Calculated properties

- Σ29 (520)[001] symmetric tilt grain boundary in fluorite NiSi2: DFT (r2SCAN) (remark: a lower structure may exist) shortest Ni-Ni contact 2.44 Å, shortest Ni–Si interatomic distance 2.19 Å, shortest Si-Si contact 2.38 Å